MgHg$_{2}$S$_{3}$ (Cmc2$_{1}$) by r2SCAN -> bulk modulus B$_{0}$ 59 GPa
Mn3BeSe4 (P-43m) by PBEsol (remark: not the ground state) -> bulk modulus B$_{0}$ 60 GPa
FeNiTe (P$\bar{3}$m1) by rVV10 -> bulk modulus B$_{0}$ 55 GPa
Mn3Fe2Co2 (R3m) by MEAM (force field) -> bulk modulus B$_{0}$ 168 GPa
WIr$_{3}$Co$_{2}$ (C2/m) by SevenNet-l3i5 (machine-learned potential) -> bulk modulus B$_{0}$ 281 GPa
Fe$_{3}$GaSi$_{2}$ (P6/mmm) by SevenNet-l3i5 (machine-learned potential) -> bulk modulus B$_{0}$ 158 GPa
CsRbMnI$_{6}$ (F$\bar{4}$3m) by WC -> bulk modulus B$_{0}$ 19 GPa
MnBe3Se4 (P-43m) by SevenNet-l3i5 (machine-learned potential) (remark: not the ground state) -> bulk modulus B$_{0}$ 69 GPa
CaYNi$_{2}$As$_{2}$ (P$\bar{3}$m1) by PBEsol -> bulk modulus B$_{0}$ 97 GPa
V$_{5}$Sn (Cmmm) by PBEsol -> bulk modulus B$_{0}$ 182 GPa
IrRh$_{2}$CoAl$_{4}$ (R$\bar{3}$m) by PBEsol -> bulk modulus B$_{0}$ 215 GPa
CaMg$_{2}$Au$_{3}$ (P4/mmm) by HSE06 -> bulk modulus B$_{0}$ 71 GPa
Ca$_{2}$LaYAl$_{4}$Si$_{4}$ (C2/m) by HSE06 -> bulk modulus B$_{0}$ 69 GPa
Mg2ZnSi (Amm2) by PET-OMAD-S (machine-learned potential) -> bulk modulus B$_{0}$ 56 GPa
CaYSe$_{2}$ (P4/mmm) by HISS -> bulk modulus B$_{0}$ 70 GPa
YFeGe2 (R-3m) by PBEsol (remark: not the ground state) -> bulk modulus B$_{0}$ 103 GPa
Sr2Ti2AsSbOF2 (I4mm) by SevenNet-0 (machine-learned potential) -> bulk modulus B$_{0}$ 72 GPa
Ti$_{2}$VFe (P4/mmm) by r2SCAN -> bulk modulus B$_{0}$ 169 GPa
Ru$_{5}$Pt$_{3}$Al$_{8}$ (Pm$\bar{3}$m) by PBEsol -> bulk modulus B$_{0}$ 220 GPa
Sc$_{6}$RuP$_{2}$ (P$\bar{6}$2m) by MACE-MPA-0 (machine-learned potential) -> bulk modulus B$_{0}$ 93 GPa
Ta$_{2}$Ti$_{5}$WMo$_{4}$ (I4/mmm) by EAM (force field) -> bulk modulus B$_{0}$ 188 GPa
9R-BaGeO$_{3}$ (R$\bar{3}$m) by r2SCAN -> bulk modulus B$_{0}$ 128 GPa
Au5Sn4 (I4/m) by PET-OMat-S (machine-learned potential) -> bulk modulus B$_{0}$ 58 GPa
Ni$_{6}$In$_{2}$SnSb (P$\bar{6}$m2) by PET-OMat-S (machine-learned potential) -> bulk modulus B$_{0}$ 122 GPa
V$_{2}$Pt$_{3}$ (I4/mmm) by MACE-MPA-0 (machine-learned potential) -> bulk modulus B$_{0}$ 235 GPa
Pb2GeBr6 (P-31m) by rev-vdW-DF2 -> bulk modulus B$_{0}$ 16 GPa
LaHfAs$_{2}$ (R$\bar{3}$m) by PET-OMat-S (machine-learned potential) -> bulk modulus B$_{0}$ 93 GPa
Sr$_{4}$Cd$_{2}$BiSb$_{3}$ (Cm) by MACE-MPA-0 (machine-learned potential) -> bulk modulus B$_{0}$ 27 GPa
Ca$_{3}$Y$_{3}$P$_{3}$TeS$_{2}$ (Cm) by HSE06 -> bulk modulus B$_{0}$ 65 GPa
ordered Ba$_{0.75}$Sr$_{0.25}$O (Cmmm) by MACE-MPA-0 (machine-learned potential) -> bulk modulus B$_{0}$ 68 GPa
FeCo$_{4}$Pd$_{4}$Pt (Pmm2) by EAM (force field) -> bulk modulus B$_{0}$ 195 GPa
Ta$_{3}$Mo$_{13}$ (Pm$\bar{3}$m) by PBEsol -> bulk modulus B$_{0}$ 269 GPa